First-principles data

Within HLE17, Zn5S4Se (space group I-4) is found to have an electron effective mass m* of 0.22 m_0.
Within WC, CsRbH2I4 (space group I422) is found to have an electron effective mass m* of 0.29 m_0.
Within EV93, TaPtAl (space group F-43m) is found to have an electron effective mass m* of 0.17 m_0.
Within DFT (PBEsol), Ag2HSeI (space group P2_1/m) is found to have an electron effective mass m* of 0.17 m_0.
Within r2SCAN+rVV10, Ca4GeTe5 (space group I4/mmm) is found to have an electron effective mass m* of 0.15 m_0.
NaLuPo2 (space group R-3m) was studied in DFT (PBEsol), where its electron effective mass m* equals 0.41 m_0.
Within optB88-vdW, KMg4Sb3 (space group R-3m) (remark: doubtful) is found to have an electron effective mass m* of 0.30 m_0.
ScCuSnS3 (space group P2_1/m) was studied in hybrid DFT (HSE06), where its electron effective mass m* equals 0.57 m_0.
LiAgIn2Se2S2 (space group C2) was studied in DFT (PBEsol), where its electron effective mass m* equals 0.14 m_0.
KRb2InF4 (space group Pm) was studied in DFT (LDA) (remark: doubtful), where its electron effective mass m* equals 0.65 m_0.
Within DFT (LDA), TlInH2S2 (space group P-1) is found to have an electron effective mass m* of 0.25 m_0.
Within DFT (r2SCAN), TaIrGe (space group F-43m) is found to have an electron effective mass m* of 0.28 m_0.